Calculated properties

DFT-PBEsol predicts that TiMoRu (space group P4/nmm) has a resistivity ρ at 300 K of 21.9 micro-ohm cm.